DFT results

## Ti4MnRu3 (P4/mmm), (104) surface
DFT (r2SCAN) results
workfunction: 4.50 eV